First-principles data

monoclinic Al$_3$P$_2$Zn in C2/m, monoclinic was studied in DFT-PBEsol, where its near-Fermi-level density of states (DOS, window half-width ≈ 0.4 eV) equals 0.378 states/eV per atom, its shear modulus (VRH average) equals 20.35 GPa, its Young's modulus (Voigt–Reuss–Hill average) equals 56.25 GPa, its highest Gamma-point phonon wavenumber of the calculated cell equals 389.6 cm-1, its ΔE$_{mix}$ vs. P-3m1 Al$_2$P and P-3m1 Zn$_2$P equals 9.143 meV atom⁻¹ and its Poisson's ratio (Hill) equals 0.382.

Within evGW0@PBEsol, monoclinic Cd$_5$MgS$_4$Se$_2$ in Cm, monoclinic is found to have a calculated band gap E$_g$ of 2.15 eV.

Cd4BeS5 in I-4m2 was studied in DFT-PBEsol, where its calculated E$_g$^dir equals 1.298 eV.

Within EAM (force field), γ-TiCu in P4/nmm (+3% biaxial strain in the (110) plane, other dimensions held) (remark: without LO-TO splitting) is found to have a highest optical phonon frequency at Γ of 242 cm-1.

orthorhombic Ag$_2$CdSe$_2$SnTe$_2$ in Fmm2, orthorhombic was studied in DFT-HSE06, where its atomic volume equals 31.1 Å^3/atom.

cubic LaS$_4$Sc$_3$ in Pm-3m, cubic ((001)-plane biaxial strain: -0.75%) was studied in DFT-PBEsol, where its minimum optical phonon frequency ω$_{min}$ at the Γ point (imaginary modes negative) equals 90.66 cm-1.

Within DFT (LDA), orthorhombic Mo$_2$W in Fmmm, orthorhombic is found to have a calculated band gap E$_g$ of 0.00 eV.

hexagonal B$_2$Hf$_4$InP in P-6m2, hexagonal (at the lattice parameters of Nb$_4$InB$_2$P) was studied in DFT-r2SCAN, where its average nearest-neighbour interatomic distance equals 2.408 Å and its mean first-shell distance ⟨R⟩ for the Hf site equals 2.383 Å.

tetragonal Cu$_2$KSbSe$_4$ in I-42m, tetragonal was studied in DFT-HSE06, where its elastic stiffness constant C$_{44}$ equals 9.47 GPa, its Poisson's ratio (Hill) equals 0.396, its longitudinal sound velocity v$_l$ (polycrystalline) equals 3.171 km/s, its polycrystalline transverse sound velocity equals 1.315 km/s and its Θ$_D$ (elastic) equals 148.0 K.

Within DFT-PBEsol, trigonal HgSe$_2$Sn$_2$Te in P3m1, trigonal (at the lattice parameters of PbSn$_2$Se$_2$Te) is found to have a calculated band gap E$_g$ of 0.00 eV.

Within PET-OMAD-S (machine-learned potential), tetragonal N$_2$OTi$_2$ in I4/mmm, tetragonal is found to have an atomic volume of 13.9 Å^3/atom.

hexagonal CHfTi$_2$ in P6$_3$/mmc, hexagonal (at the lattice parameters of Ti$_2$AlC) was studied in DFT-r2SCAN, where its resistivity ρ at 300 K equals 33.4 μΩ·cm.

Within DFT (LDA), monoclinic GeSi$_7$Sn$_2$ in Cm, monoclinic (remark: doubtful: it includes the strain energy of another functional's geometry) is found to have a ΔE$_{mix}$ vs. C2/m SnSi$_4$ and C2/m SnGe$_4$ of 8.064 meV atom⁻¹.

Within r2SCAN+SOC, BaMg2Cu2 in I4/mmm (-0.75% uniaxial strain along [001]) is found to have a near-Fermi-level density of states (DOS, window half-width ≈ 0.2 eV) of 0.545 states/eV per atom, an E$_{strained}$ − E$_{unstrained}$ of 0.181 meV atom⁻¹ and a uniaxial stress σ (positive in tension) of -0.249 GPa.

Rb3YCl6 in R-3 was studied in r2SCAN+D3(BJ)-ATM, where its total (electronic + ionic) dielectric constant equals 5.9.

Within DFT-HSE06, NiCuAl2 in Fm-3m is found to have a near-Fermi-level density of states (DOS, window half-width ≈ 0.2 eV) of 0.177 states/eV per atom, an average band velocity magnitude at E$_F$ of 13.29 10⁵ m/s, a shear modulus (VRH average) of 68.83 GPa, a Young's modulus (Voigt–Reuss–Hill average) of 178.8 GPa, an elastic stiffness constant C$_{11}$ of 190.4 GPa and an elastic stiffness constant C$_{12}$ of 127.1 GPa.

FeMn3Al2 in P4/mmm was studied in DFT-r2SCAN (remark: doubtful: two programs disagree under PBEsol), where its magnetic moment equals 2.00 μB per atom.

Within DFT-HSE06, rhombohedral AsBi$_4$Ga$_3$In$_2$ in R3m, rhombohedral (at the lattice parameters of In$_2$Ga$_3$AsSb$_4$) is found to have a calculated band gap E$_g$ of 0.00 eV.

Within HSEsol, trigonal PtS$_6$VZr in P3m1, trigonal (at the lattice parameters of HfZrPtS$_6$) is found to have a calculated band gap E$_g$ of 0.00 eV.

Within DFT-HSE06, triclinic Li$_2$NbO$_6$Ta in P1, triclinic (remark: doubtful: it includes the strain energy of another functional's geometry) is found to have a ΔE$_{mix}$ vs. P-1 LiTaO$_3$ and P-1 LiNbO$_3$ of 0.860 meV atom⁻¹.

Within DFT-PBEsol, trigonal BiO$_6$PbPt in P312, trigonal ((0001)-plane biaxial strain: +1.2%) is found to have an atomic volume of 14.1 Å^3/atom.

rhombohedral AsBN$_4$Si in R3, rhombohedral was studied in r2SCAN+rVV10, where its calculated band gap E$_g$ equals 4.42 eV.

Within SevenNet-0 (machine-learned potential), trigonal MoNi$_2$TiZn$_2$ in P-3m1, trigonal is found to have an elastic stiffness constant C$_{44}$ of 36.02 GPa, a Poisson's ratio (Hill) of 0.395, a longitudinal sound velocity v$_l$ (polycrystalline) of 5.195 km/s, a polycrystalline transverse sound velocity of 2.164 km/s and a Θ$_D$ (elastic) of 306.8 K.

Within SevenNet-l3i5 (machine-learned potential), Al3GaGeO8 in Cm is found to have a ΔE$_f$ of -2.47 eV/atom.

α-GeTe in R3m (+1% uniaxial strain along [1-100]) was studied in MACE-MPA-0 (machine-learned potential), where its E$_{strained}$ − E$_{unstrained}$ equals 0.389 meV atom⁻¹ and its uniaxial stress σ (positive in tension) equals 0.431 GPa.

Mn3FeNi2Al6 in Cmmm was studied in DFT-r2SCAN (remark: doubtful), where its bulk modulus B equals 111 GPa.

Within r2SCAN+D3(BJ), Zr2SSeTe2 in P3m1 (at 0.5 GPa) is found to have an atomic volume of 27.0 Å^3/atom.

Within DFT-r2SCAN, chalcopyrite AgAlSe2 in I-42d (remark: without LO-TO splitting) is found to have a highest optical phonon frequency at Γ of 360 cm-1.

cubic AlW in Fd-3m, cubic was studied in DFT-PBEsol, where its atomic volume equals 14.9 Å^3/atom.

Within DFT-PBEsol, LiScRhAs in F-43m is found to have an atomic volume of 14.4 Å^3/atom.

rhombohedral Be$_4$NaSb$_3$ in R-3m, rhombohedral was studied in PET-OMat-S (machine-learned potential), where its bulk modulus B equals 40 GPa.

orthorhombic Hf$_2$RuSi$_2$ in Immm, orthorhombic was studied in PBEsol+DMFT, where its calculated band gap E$_g$ equals 0.00 eV.